Simulation summary

Within DFT-LDA, AsNi₅Zn₂ (space group I4/mmm, no. 139) is found to have a calculated bandgap energy of 0.0 eV.

an AuFe₂Pd₈(110) slab (space group C2/m, no. 12) (11.2 Å thick layer) was studied in HSE, where its calculated bandgap energy equals 0.0 eV.

The (010) surface of Sr3InAlSi2 (space group Imm2) (7.2 Å film) was studied in r²SCAN, where its calculated bandgap energy equals 0.0 eV.

CaGe₂IrMn (space group I-4m2, no. 119) was studied in HISS, where its calculated bandgap energy equals 0.0 eV.

Within HSE, the (001) surface of TiNb2Mo6 (space group P-1) (15.1 Å film) is found to have a calculated bandgap energy of 0.0 eV.

Within GGA-PBEsol, SSe₂TeZn₄ (space group Pm, no. 6) is found to have a calculated bandgap energy of 0.7 eV.

Within HSE, Al₄Cu₄HfPd₄Ti₂Zr (space group I-42m, no. 121) is found to have a calculated bandgap energy of 0.0 eV.

Within HSE, Cu₅Sc₄Zr (space group P4/mmm, no. 123) is found to have a calculated bandgap energy of 0.0 eV.

Within GGA-PBEsol, an AsBaCdF(100) slab (space group P4/nmm, no. 129) (10.9 Å thick layer) is found to have a calculated bandgap energy of 0.8 eV.

Within HSE12s, Al₃Ga₂Zr (space group C2/c, no. 15) is found to have a calculated bandgap energy of 0.0 eV.

Within HSE, a MoTi₄(100) slab (space group I4/m, no. 87) (10.7 Å thick layer) is found to have a calculated bandgap energy of 0.0 eV.

a NiO₄Ta(110) slab (space group I4₁md, no. 109) (11.6 Å thick layer) was studied in HSE, where its calculated bandgap energy equals 2.0 eV.

sodium bifluoride (space group Pnnm, no. 58) was studied in HSE, where its calculated bandgap energy equals 9.3 eV.

Within DD-r2SCANH+SOC, BiO₄Sc (space group Cmmm, no. 65) is found to have a calculated bandgap energy of 2.5 eV.

a scandium(III) telluride(0001) slab (space group R-3c, no. 167) (6.6 Å thick layer) was studied in GW (G₀W₀@r2SCAN), where its calculated bandgap energy equals 2.2 eV.

a Ca₅Ga(101) slab (space group P4/mmm, no. 123) (10.9 Å thick layer) was studied in SCAN+rVV10, where its calculated bandgap energy equals 0.0 eV.

Within r²SCAN, LiC₂HO₂ (space group P-1, no. 2) is found to have a calculated bandgap energy of 3.6 eV.

Within HSE, a (10-10) film of YPt2Sn (about 12 Å thick) is found to have a calculated bandgap energy of 0.0 eV.

Within HSE, a potassium pentaselenide(010) slab (space group C2/m, no. 12) (12.4 Å thick layer) is found to have a calculated bandgap energy of 1.6 eV.

Within HSE, an Al₃Ti₂Zn(10-10) slab (space group P6₃/mmc, no. 194) (8.9 Å thick layer) is found to have a calculated bandgap energy of 0.0 eV.

Within r2SCAN+SOC, a Ta₈V(100) slab (space group I4/mmm, no. 139) (9.7 Å thick layer) is found to have a calculated bandgap energy of 0.0 eV.

Within DFT-LDA, a (11-20) slab of InSSc₂ (approximately 9 Å thick, indexed in the unit cell of the ordered structure) is found to have a calculated bandgap energy of 0.0 eV.

Within GGA-PBEsol, a PbSSeSn(10-10) slab (space group R-3m, no. 166) (3.6 Å thick layer) is found to have a calculated bandgap energy of 0.7 eV.

a MgSSe₃Zn₃(11-20) slab (space group P3m1, no. 156) (7.9 Å thick layer) was studied in r²SCAN, where its calculated bandgap energy equals 2.9 eV.